First-principles data

iron(II) thiocyanate (No. 12), (111) slab by DFT-r2SCAN -> E_surf 0.1 J m-2
Li2Pd3Au7 (No. 69), (111) slab by r²SCAN+rVV10 -> E_surf 1.4 J m-2
Hf2ZrAlN (No. 63), (010) slab by DFT-r2SCAN -> E_surf 2.3 J m-2
K3BAs2 (C2/c), (010) surface by DFT-r2SCAN -> E_surf 0.2 J m-2
ordered Mg0.5Zn0.5Ga (No. 62), (010) slab by DFT-r2SCAN -> E_surf 0.7 J m-2
neodymium oxyselenide (No. 164), (01-11) slab by DFT-r2SCAN -> E_surf 0.7 J m-2
SrCaLaBiO6 (No. 4), (001) slab by DFT-r2SCAN -> E_surf 1.1 J m-2
Ca2InRuO6 (No. 12), (100) slab by DFT-r2SCAN (remark: perhaps lowered by a distortion) -> E_surf 1.2 J m-2
BaAg2SnS4 (No. 23), (011) slab by r²SCAN+rVV10 -> E_surf 0.6 J m-2
InAsF6 (No. 148), (02-21) slab by r²SCAN+rVV10 -> E_surf 0.1 J m-2
YCo3Ni2 (No. 191), (10-10) slab by DFT-r2SCAN -> E_surf 2.0 J m-2
calcium pyrotantalate (No. 227), (111) slab by DFT-r2SCAN (remark: may be polar) -> E_surf 2.2 J m-2
antiperovskite Y3TlC (No. 221), (110) slab by DFT-r2SCAN -> E_surf 1.3 J m-2
Li5MoO5 (C2/m), (110) surface by DFT-r2SCAN -> E_surf 0.9 J m-2
Fe3Pd8 (No. 12), (31-2) slab by DFT-r2SCAN -> E_surf 1.6 J m-2
Cs6BaCl8 (No. 225), (100) slab by DFT-r2SCAN -> E_surf 0.1 J m-2
CdSb2S4 (No. 12), (10-1) slab by DFT-r2SCAN -> E_surf 0.1 J m-2
ThHg6 (No. 148), (21-31) slab by DFT-r2SCAN -> E_surf 0.5 J m-2
AgAs3 (No. 166), (11-26) slab by r²SCAN+rVV10 -> E_surf 0.6 J m-2
Nb4MoMn (No. 123), (111) slab, no spin by DFT-r2SCAN -> E_surf 2.7 J m-2
Fe8Ga2Ge (No. 12), (20-1) slab by DFT-r2SCAN -> E_surf 1.7 J m-2
Ag2GaBSe4 (No. 82), (110) slab by DFT-r2SCAN -> E_surf 0.6 J m-2
Zn2NI (No. 62), (021) slab by DFT-r2SCAN -> E_surf 0.6 J m-2
Sr6CdZr(BO3)6 (No. 148), (11-20) slab by DFT-r2SCAN -> E_surf 0.9 J m-2
PdSnF6 (R-3), (0001) surface by DFT-r2SCAN (remark: may be polar) -> E_surf 1.7 J m-2
HfNiAl (No. 189), (0001) slab, no spin by DFT-r2SCAN -> E_surf 2.3 J m-2
rhombohedral bismuth, (02-21) slab by r²SCAN+rVV10 -> E_surf 0.4 J m-2; vs expt.: Bi (phase not stated): mean surface energy 0.55 J/m² (523 K)
Bi4Te2S (No. 166), (0001) slab by r²SCAN+D4 -> E_surf 0.2 J m-2
thortveitite-type In2Ge2O7 (C2/m), (110) surface by DFT-r2SCAN -> E_surf 1.0 J m-2
Er2GaSe (No. 63), (010) slab by r²SCAN+rVV10 -> E_surf 0.7 J m-2
Tm2CoIn8 (P4/mmm), (112) surface, no spin by DFT-PBEsol -> E_surf 1.0 J m-2
Li2SrAg2 (No. 139), (101) slab by DFT-r2SCAN -> E_surf 0.6 J m-2